{"formula": "Ca2Ag4ZnAl3", "sg": "P-4m2", "case": "Au on the Ag site (site 3 of 3), site fraction 1/16", "xc": "GGA-PBEsol", "energy of substitution [eV]": -1.04}